First-principles data

r2SCAN, from the Fermi surface gives Sc4SbS3 in P63/mmc an average plasma frequency ω_p of 3.43 eV.